DFT results

MgScY (space group No. 107) by DFT (PBEsol) -> lowest optical phonon frequency at Γ (imaginary shown as negative) 144.1 cm^-1
ZrAuAl (space group No. 186) by HSE06 hybrid DFT -> lowest optical phonon frequency at Γ (imaginary shown as negative) 89.91 cm^-1